First-principles data

PBE+U gives Ba2MnV2O9 (P21) a largest spin moment on one atom of 3.090 μB.

r²SCAN predicts that CrNbO4 (I41md) has a largest spin moment on one atom of 2.870 μB.

PBE+U gives cubic Ag1 F6 Fe1 K2 (Fm-3m) (+2% uniaxial strain along [111]) (remark: not the ground state) a largest spin moment on one atom of 4.342 μB.

PBE+U predicts that ScCd2VO6 (Cmc21) has a largest spin moment on one atom of 0.000 μB.

PBE predicts that MnNiP (Pnma) has a largest spin moment on one atom of 2.340 μB.

PBE+U gives FeSbO4 (F222) a largest spin moment on one atom of 4.225 μB.

PBE+U gives tetragonal Mn2 O6 Sb1 (P4₂/mnm) a largest spin moment on one atom of 3.640 μB.

PBE predicts that monoclinic C1 Cr1 Hf1 N1 (Cm) has a largest spin moment on one atom of 2.179 μB.